Simulation summary

## InGaZnO4 (indium gallium zinc oxide) in P2/m, Sn_{In}–W_{In} pair, cations ordered, sites In with 6 O at a mean 2.19 Å and In with 6 O at a mean 2.19 Å, net moment 1 μB at charge +3 and 2 μB at charge +2, taken in its metastable configuration at charge +3
HISS results
remark: the pair isn't bound at some charges; such values missed their lab check
Franck–Condon shift dFC in charge state +3, from the geometry of charge state +2: 1.11 eV
Huang–Rhys factor S for relaxation in charge state +3 from the geometry of charge state +2: 27
effective vibrational energy ħΩ of the charge +3 state along the +3/+2 configuration coordinate: 37 meV
Franck–Condon shift dFC in charge state +2, from the geometry of charge state +3: 1.16 eV
Huang–Rhys factor S for relaxation in charge state +2 from the geometry of charge state +3: 29
effective vibrational energy ħΩ of the charge +2 state along the +3/+2 configuration coordinate: 36 meV